Task: estimate the r²SCAN with semicore states result for a Zn atom (bonded to 5 O at 2.01 to 2.13 Å) in amorphous InGaZnO_x (In/Ga/Zn molar ratio 1/1/2) (pristine, quenched model 4) (remark: such values missed their lab check; a learned potential made the glass).
Answer: ⁶⁷Zn quadrupole coupling C_Q (eQV_zz/h) 24.3 MHz

Q: What does DFT (r2SCAN) give for a Zn atom (bonded to 4 O at 1.88 to 2.02 Å) in amorphous InGaZnO4 (defect-free, quenched sample 3) (remark: such values missed their lab check; a learned potential made the glass)?
A: The ⁶⁷Zn quadrupole coupling C_Q (eQV_zz/h) is 18.4 MHz and the asymmetry η_Q of the quadrupole coupling tensor is 0.38.

Q: What does r²SCAN with semicore states give for a Zn atom (bonded to 4 O at 1.92 to 2.06 Å) in amorphous InGaZnO_x (In/Ga/Zn molar ratio 2/1/2) (pristine, quenched model 3) (remark: such values missed their lab check; a learned potential made the glass)?
A: The ⁶⁷Zn quadrupole coupling C_Q (eQV_zz/h) is 20.1 MHz.

Q: What does DFT (r2SCAN) give for a Zn atom (bonded to 4 O; 3.94 Å from the defect) at interstitial H (charge -1; as a hydroxyl; nearest metals Zn at 2.5 Å, Zn at 2.6 Å, In at 2.7 Å, In at 2.8 Å and Zn at 2.9 Å) in amorphous InGaZnO_x (In/Ga/Zn molar ratio 1/1/4) (remark: such values missed their lab check; a learned potential made the glass; it may ionize in a larger cell; metals trap two of the electrons, and in HSE06 such forms are almost never as stable as charge +1)?
A: The ⁶⁷Zn quadrupole coupling C_Q (eQV_zz/h) is -24.3 MHz and the asymmetry η_Q of the quadrupole coupling tensor is 0.39.